Within PET-OMAD-S (machine-learned potential), Ba2Ag (space group R-3m) is found to have a wavenumber of the lowest-lying optical phonon at the Brillouin zone centre (negative if imaginary) of 56.65 cm^-1.
tetragonal Li1 Na1 Rb2 S2 (space group P-4m2, #115) was studied in SevenNet-l3i5 (machine-learned potential), where its bulk elastic modulus equals 23 GPa.
ScTe (space group P63/mmc) (+1.6% biaxial strain in the (0001) plane) was studied in r²SCAN, where its density of states within about 0.2 eV of the Fermi energy equals 0.605 states/eV per atom, its strain energy per atom equals 3.481 meV/atom and its average in-plane normal stress (+ tensile, − compressive) equals 1.379 GPa.
Within GGA-PBEsol, monoclinic Co3 Fe8 Ni1 (space group C2/m, #12) is found to have a magnetization M of 2.22 Bohr magnetons per atom.
Within rVV10, hexagonal H (space group P63/mmc, #194) (at 4 gigapascals) (remark: doubtful: two programs disagree under rVV10) is found to have a V/N of 6.4 Å³/atom.
Within optB88-vdW, hexagonal Au1 O2 Rh1 (space group P63/mmc, #194) (remark: without LO-TO splitting) is found to have an ω_max(Γ) of 619 cm^-1.
Within DD-RSH-CAM, LiYS2 (space group R3m) is found to have a calculated VBM–CBM gap of 3.42 eV.
CsClF (space group I4/mmm) was studied in GGA-PBEsol, where its bulk elastic modulus equals 20 GPa.